Computed values

compound, symmetry, system, method, remark, result
Al4Ca, No. 139, "Al vacancy defect (v_Al), Al sublattice, 4d sites", PBEsol + defect scattering theory, not checked against measurements; a host atom left its site as it relaxed, orientationally averaged specific residual resistivity (dilute limit) 17.3 μΩ cm per at.%
ZnInGaO4, No. 160, "Sb substitutional on Ga (Sb_Ga), ordered structure, neutral charge state", DFT-PBEsol, its small supercell probably lowers the symmetry, Sb self-force constant along the softest principal axis 17.9 eV/Å²; on-site force constant of Sb along the intermediate principal axis 18.6 eV/Å²; on-site force constant of Sb along the stiffest direction 19.2 eV/Å²